Calculated properties

PdCo2FeN (space group P4/mmm), +1.12% shear strain between [110] and [001] by optB86b-vdW -> net magnetic moment 1.20 μB/atom
FeReB2 (space group Amm2), on the lattice of MnFeB2 by optB88-vdW -> net magnetic moment 0.31 μB/atom